Crystal & Method & Remark & Distance to the nearest Co atom (at its lowest site) [Å] & Height above the clean surface's outermost atom (at its lowest site) [Å] & Magnitude of its Hirshfeld spin moment (at its lowest site) [μB] \\
\hline
single Co adatom on a pseudomorphic Co overlayer one atomic layer thick on Ru(0001) & DFT (PBEsol) & it's partly embedded in the top layer; the added element's arrangement is assumed & 2.17 & 0.89 & 1.85 \\